Computed values

With SevenNet-0 (machine-learned potential), we obtain for CaFeNiSi₂ (space group C2, No. 5) a volume of 15.3 Å³/atom.